| Compound | Symmetry | Functional | Remark | Conduction-band effective mass [m₀] |
|---|---|---|---|---|
| NaLiSe | P4/nmm | r2SCAN meta-GGA | - | 0.27 |
| BeZnS2 | Pmn21 | DFT-LDA | - | 0.39 |
| Rb<sub>2</sub>PdF<sub>3</sub>Cl | Amm2 | r2SCAN meta-GGA | doubtful | 2.11 |
| FrTl2NbSeS3 | Cm | DFT (PBEsol) | - | 0.61 |
| InGa<sub>2</sub>AlSb<sub>4</sub> | I-4 | TASK | - | 0.06 |
| Ba<sub>3</sub>InN<sub>3</sub> | P6<sub>3</sub>/m | DFT (PBEsol) | doubtful: the gap is so narrow that the bands may be inverted | 0.23 |
| AsS<sub>5</sub>F | P1 | HSE06+D3(BJ) | - | 0.67 |
| PtN<sub>2</sub>O<sub>2</sub> | R-3m | DFT-LDA | - | 2.48 |
| ordered Cd<sub>0.8</sub>Hg<sub>0.2</sub>Te | R3m | TASK | - | 0.09 |
| Ga6AlN7 | R3m | DFT (PBEsol) | - | 0.18 |
| NaLi3Te2 | P-4m2 | DFT (PBEsol) | doubtful | 0.41 |
| Ga<sub>5</sub>N<sub>2</sub>PAs<sub>2</sub> | Cm | HISS+SOC | - | 0.13 |